Simulation summary

formula  system  theory  remark  result
polar orthorhombic (Pca21) HfO2 with In on 3.12% of the cation sites and Nb on 3.12% of the cation sites  stress-free, one quasi-random Hf30InNbO64 cell, uniform polarization reversal with oxygen crossing the cation planes, through Pbcm  r²SCAN+rVV10  not checked against measurements  polarization reversal barrier 163.6 meV per formula unit; energy offset of the reversed-polarization state from the starting state, without dopant migration 0.0 meV per formula unit; ferroelectric polarization P_s along c, half of the total reversal 2P_s 68.2 μC cm⁻²
ZnMe2 adsorbed on Ru(0001), with a quarter layer of O in hcp hollows (2×2)  coverage 0.99 per nm², reacted: split into ZnCH3 (on Ru) and CH3 (on Ru), 1 Zn-C bond opened  r²SCAN+rVV10  not checked against measurements; other products may be lower  reactive adsorption energy E_ads vs. gas-phase adsorbate (more negative = stronger binding) -1.84 eV
gas-phase reaction ZnEt2(NMe3) → ZnEt2 + NMe3  -  a collision-limit estimate on r²SCAN-D4//PBE0-D3(BJ)  not checked against measurements; at the collision or kT/h limit  upper limit of log10 k∞ (k∞ in s⁻¹) at 200 °C 13.0
Br_Si in CoSi(100) (Co/Si-terminated, site depth 3.0 Å)  -  RPBE on rescaled rev-vdW-DF2 geometries  the same calculation in rev-vdW-DF2 missed its lab check on pure metals  energy of segregation from the corresponding site 4.4 Å deep to this site (negative if favorable) -0.34 eV
O-covered W(110) at a coverage of 7.1 O atoms/nm², starting from the clean surface  reaction O(g) → O(surface), 0.85 nm² surface cell  RPBE//r²SCAN+rVV10  r2SCAN+rVV10 missed its lab check  mean energy of reaction for building up this coverage from zero -6.72 eV
amorphous In-Zn-O with In:Zn = 1:5  O atom (bonded to 1 In and 3 Zn; 3.55 Å from the defect) at an O vacancy (charge 0; the missing O was bonded to 3 In and 2 Zn; nearest metals In at 1.5 Å, Zn at 2.2 Å, Zn at 2.3 Å, In at 2.6 Å and In at 2.6 Å)  HSE06 on r²SCAN geometries  such values missed their lab check; a learned potential made the glass  ¹⁷O QCC (C_Q) 2.03 MHz
reaction Mo(N(CH3)2)4* → Mo(N(CH3)2)3* + N(CH3)2* on Si-terminated tetragonal MoSi2(112) precovered with 15.7 Si per nm²  surface cell area 1.65 nm²  rev-vdW-DF2  this method missed its lab check on clean surfaces' barriers; the barrier may be too high, as the path starts above the reactants' lowest state; the search may have missed a lower arrangement of the layer; the layer is metastable; the clean surface's value is doubtful; the clean surface's cell may differ in width; it binds differently on the clean surface  transition-state destabilisation relative to the clean surface, both energies referenced to the gas (positive = less stable) -0.94 eV
La-substituted wurtzite AlN (8.33% cation-site substitution)  (0001)-oriented film at +1% biaxial strain, single Al44La4N48 special quasirandom structure, monodomain  PBEsol  not checked against measurements  second-order elastic constant C11 301 GPa; second-order elastic constant C12 120 GPa; second-order elastic constant C13 106 GPa; second-order elastic constant C33 289 GPa; second-order elastic constant C44 93 GPa
amorphous HfO2 with 6.7 OH per nm²  reaction O-[C3H9Si]* + Hf(NEtMe)4 → O-Hf(NEtMe)3* + [C3H9Si]NEtMe (Hf(NEtMe)4 = tetrakis(ethylmethylamido)hafnium) at a full inhibitor layer of (dimethylamino)trimethylsilane (bound by SiMe3(NMe2) + H* → SiC3H9* + C2H7N; 2.5 per nm²), 1.19 nm² cell  r²SCAN+rVV10  one patch of a glass that a learned potential made  interatomic distance between the reacting silicon and nitrogen atoms at the transition state 3.09 Å; interatomic distance between the reacting hafnium and oxygen atoms at the transition state 3.30 Å; interatomic distance between the reacting silicon and oxygen atoms at the transition state 1.88 Å; interatomic distance between the reacting hafnium and nitrogen atoms at the transition state 2.13 Å
Pbcn-phase HfO2 with Sn substituting 12.5% of the cations  stress-free, Hf28Sn4O64 SQS supercell, one configuration  r²SCAN+rVV10  -  mean Bader net atomic charge on tin 2.62 e; mean Bader net atomic charge on hafnium 2.74 e; mean Bader net atomic charge on oxygen -1.36 e
Zr(NMe2)4 adsorbed on bare monoclinic ZrO2(-111)  molecular adsorption, coverage 0.75 nm⁻²  RPBE-D3//r²SCAN+rVV10  not checked against measurements; at best metastable, as a reacted form is lower in r2SCAN+rVV10  binding energy to the surface (negative if bound) -2.98 eV
Si(100)-(2×1), with one NH2 and one H on each dimer, and every NH2 on the same side of the row  band of the antisymmetric Si-N stretch of NH bonded to two Si (one mode per cell) at the reacting site after the step N-H* + SiMe3(NMe2) → N-SiMe3* + HNMe2, 1.2 nm² cell  PBEsol  the product may have lower forms  harmonic vibrational frequency 933 cm^-1